According to r2SCAN meta-GGA, orthorhombic Y3Ir2Si2 (space group Cmcm, #63) has a ħω_p of 2.81 eV, a root-mean-square Fermi velocity of 3.61 ×10⁵ m/s, a resistivity–mean free path product (ρλ) of 24.5 ×10⁻¹⁶ Ω m², a lowest free-carrier plasma energy of 1.73 eV, a max. plasma freq. of 3.57 eV and a ρ_0λ along the best axis of 13.8 ×10⁻¹⁶ Ω m². At the HSE06 hybrid DFT level, monoclinic K3InSe3 (space group C2/m, #12) shows a calculated smallest direct gap of 3.00 eV and a calculated E_g^SOC of 2.88 eV. At the r2SCAN meta-GGA level, rhombohedral YCo3Si7 (space group R-3c, #167) shows a reflectance trough wavelength of 420 nm and a reflectance at the dip of 49 %. According to r2SCAN+U, monoclinic YMnO3 (space group P21/m, #11) has a zz component of the Y electric-field-gradient tensor in its principal axis system of 6.28 ×10²¹ V/m², an EFG asymmetry parameter η at the Y site of 0.02, a zz component of the Mn electric-field-gradient tensor in its principal axis system of 4.64 ×10²¹ V/m², an EFG asymmetry parameter η at the Mn site of 0.94, a Mn quadrupolar coupling constant C_Q (absolute value) of 37.1 MHz and a Mn NQR frequency ν_NQR (highest line) of 9.90 MHz.